Simulation summary

Q: What does PET-OMAD-S+D3(BJ) (machine-learned potential) give for β-SbO2 in C2/c (-3% uniaxial strain along [100])?
A: The energy relative to the unstrained cell is 8.286 meV/atom and the uniaxial stress, positive in tension is -7.274 GPa.

Task: estimate the PBE+D3(BJ) result for Cd2HgS2Se in P3m1.
Answer: formation energy -0.54 eV per atom

Q: What does r2SCAN give for Hf2TaNbN4 in P3m1 (P3m1 order with 10% unlike pairs)?
A: The density of states within about 0.4 eV of the Fermi level is 0.286 states/eV per atom and the energy relative to the P3m1 order with 20% unlike pairs is 11.02 meV/atom.

Task: estimate the LDA result for HgGeO3 in No. 155 (at 3 GPa) (remark: doubtful).
Answer: density of states within about 0.2 eV of the Fermi level 0.032 states/eV per atom

Q: What does MACE-MPA-0 (machine-learned potential) give for MnCoNi6 in No. 123?
A: The formation energy is -0.05 eV per atom.

Task: estimate the PET-OMat-S (machine-learned potential) result for HCoSe2 in Cmcm (remark: without LO-TO splitting).
Answer: highest zone-center phonon 990 cm⁻¹

Task: estimate the CHGNet 0.3.0 (machine-learned potential) result for K2BaSi4 in No. 46 (+1.5% biaxial strain in the (001) plane) (remark: doubtful: it relaxed to a cell whose proportions differ from the given one's by over 8%).
Answer: volume 31.0 Å³ per atom

Q: What does PBE give for AuGaSeTe in No. 123?
A: The density of states within about 0.2 eV of the Fermi level is 0.392 states/eV per atom and the mean Fermi velocity is 9.995 10⁵ m/s.

Task: estimate the LDA (VWN) result for CdFeO2 in No. 123.
Answer: density of states within about 0.2 eV of the Fermi level 0.558 states/eV per atom, mean Fermi velocity 3.337 10⁵ m/s, spin polarisation near the Fermi level -63.70 % and largest spin moment on one atom 2.780 μB

Task: estimate the PW91 result for KNaTa2O6 in No. 123 (+2.4% biaxial strain in the (110) plane).
Answer: calculated smallest direct gap 2.286 eV

Q: What does rSCAN give for Y2In3N5 in No. 139?
A: The electron effective mass is 0.16 electron masses.

Task: estimate the PBE result for TaNbO5 in No. 107 (at 4 GPa).
Answer: lattice constant a 5.257 Å, lattice constant c 9.451 Å, density 4.499 g/cm³, mean distance to the nearest neighbour 1.898 Å, shortest distance from O to its first shell of neighbours 1.874 Å and longest distance from O to its first shell of neighbours 1.927 Å